ordered Zr<sub>0.5</sub>Ti<sub>0.5</sub>Pd<sub>7</sub> (P4/mmm, #123) was studied in DFT-r2SCAN, where its magnitude of e²qQ/h at the Ti site equals 8.23 MHz and its frequency of the uppermost Ti NQR line equals 1.76 MHz.

SrNbF<sub>6</sub> (R-3m, #166) was studied in DFT-r2SCAN, where its magnitude of e²qQ/h at the Nb site equals 106 MHz, its frequency of the uppermost Nb NQR line equals 17.6 MHz, its electric field gradient (EFG) V<sub>zz</sub> at fluorine nuclei equals 5.80 ×10²¹ V/m² and its η of the EFG at F equals 0.47.

K<sub>3</sub>Ti<sub>2</sub>NbO<sub>8</sub> (P-3m1, #164) was studied in DFT-r2SCAN, where its magnitude of e²qQ/h at the Nb site equals 9.20 MHz and its frequency of the uppermost Nb NQR line equals 1.53 MHz.

SrSbSe<sub>2</sub>F (P4/nmm, #129) was studied in r²SCAN+rVV10, where its magnitude of e²qQ/h at the Sb site equals 222 MHz, its frequency of the uppermost Sb NQR line equals 66.6 MHz, its electric field gradient (EFG) V<sub>zz</sub> at fluorine nuclei equals 0.56 ×10²¹ V/m² and its η of the EFG at F equals 0.00.